Calculated properties

Formula; Symmetry; System; Theory; Remark; WF [eV]
Ti5MnPt6; Immm; (001) surface, 5.9 Å film; PBEsol; doubtful; 4.51
Ca6 Ge1 Pd2(10-10) surface; #189; film 6.7 angstroms in thickness; r2SCAN; -; 2.55